Fe5Pt4Ni in Pmmm, (110) surface, 8.6 Å film / PET-OMat-S (machine-learned potential) / surface energy γ 1.81 J m-2
Zn2Pu in Fd-3m, #227 / DFT-HSE06 / density of electronic states g(E) within roughly 0.4 eV on either side of the Fermi level 0.901 states/eV per atom / spin polarization P close to the Fermi level 44.63 % / maximum spin magnetic moment on a single atom 5.143 μB
InCuCo in Cmcm, #63, Ga atom occupying an In lattice site, sublattice concentration 1/8 / DFT-r2SCAN / density of electronic states g(E) within roughly 0.4 eV on either side of the Fermi level 0.514 states/eV per atom / total magnetization of the cell 0.026 μB / maximum spin magnetic moment on a single atom 1.735 μB
MgNi5, (010) film, about 11 Å thick / DFT-r2SCAN / calculated band gap 0.00 eV
Al2Ti3Hf2C3 in R-3m, #166, neutral C vacancy (next to 6 Ti), 40-atom cell, chemical potentials of the pure elements / PET-OMat-S (machine-learned potential) / formation energy E_f 3.00 eV
γ-TeO2 in P2_12_12_1, #19, Se atom occupying an O lattice site (next to 1 Te), sublattice concentration 1/16 / DFT-PBEsol / energy of substitution 2.41 eV
Ru3Ir2Cu2Al3 in P-1 / DFT-r2SCAN / length of lattice vector a 2.966 Å / unit-cell edge length b 6.629 Å / length of lattice vector c 6.644 Å
Ba3Fe3Si2TaO14 in P321, #150, neutral O vacancy (site 1 of 3), 46-atom cell, chemical potentials of the pure elements / DFT-HSE06 (remark: not the ground state) / formation energy E_f 5.59 eV
Sn3ZrSe8 in P2/m, #10, freestanding sheet, layer count 2 / HSE06+D3 / average nearest-neighbor distance 2.689 Å / thickness d from the bottommost to the topmost atom 9.572 Å / mean interlayer distance 6.397 Å
(100) ordered AgBS0.5Se1.5 surface in C2, #5, 9.0 Å slab / DFT-PBEsol / valence band maximum below the vacuum level 5.65 eV
PdMg11Ca in C2/m, #12 / AM05 / density of electronic states g(E) within roughly 0.4 eV on either side of the Fermi level 0.475 states/eV per atom
Al5Ni2RhCo2 in Amm2, #38 / DFT-r2SCAN / length of lattice vector a 2.846 Å / unit-cell edge length b 4.085 Å / length of lattice vector c 20.45 Å / mass density 6.607 g cm⁻³ / average nearest-neighbor distance 2.462 Å / avg. distance from Ni to its 8 NNs 2.490 Å